Simulation summary

Al5 W1 in No. 155, (101̄0) in-plane biaxial strain of -1%
functional: r²SCAN+SOC
mean atomic volume: 15 Å^3/atom